Calculated properties

Q: What does r²SCAN give for GaCuMgLa (F-43m)?
A: The mean Bader charge (La) is 1.21 e, the mean Bader charge (Mg) is 1.46 e, the mean Bader charge (Cu) is -1.16 e and the mean Bader charge (Ga) is -1.51 e.

Q: What does r²SCAN give for SnCuLa (F-43m)?
A: The mean Bader charge (La) is 1.44 e, the mean Bader charge (Cu) is -0.64 e and the mean Bader charge (Sn) is -0.79 e.

Task: estimate the r2SCAN+rVV10 result for PaHgSrCl6 (P-31c).
Answer: mean Bader charge (Sr) 1.64 e, mean Bader charge (Hg) 0.03 e, mean Bader charge (Pa) 2.49 e and mean Bader charge (Cl) -0.70 e

Q: What does r2SCAN+rVV10 give for C15H10N2OS (P-1)?
A: The mean Bader charge (C) is 0.18 e, the mean Bader charge (H) is 0.08 e, the mean Bader charge (O) is -1.17 e, the mean Bader charge (N) is -1.25 e and the mean Bader charge (S) is 0.17 e.

Q: What does r²SCAN give for CaPt2Zn5 (Immm)?
A: The mean Bader charge (Ca) is 1.44 e, the mean Bader charge (Pt) is -1.32 e and the mean Bader charge (Zn) is 0.24 e.

Q: What does r²SCAN give for Hf3Mn7Fe2 (R-3m)?
A: The mean Bader charge (Hf) is 1.33 e, the mean Bader charge (Mn) is -0.38 e and the mean Bader charge (Fe) is -0.65 e.

Task: estimate the r2SCAN+rVV10 result for Bi2GaIn6 (Amm2).
Answer: mean Bader charge (In) 0.16 e, mean Bader charge (Ga) -0.31 e and mean Bader charge (Bi) -0.34 e

Q: What does r2SCAN+U give for PuHgTl2Cl6 (R3)?
A: The mean Bader charge (Tl) is 0.78 e, the mean Bader charge (Hg) is 0.04 e, the mean Bader charge (Pu) is 2.29 e and the mean Bader charge (Cl) is -0.65 e.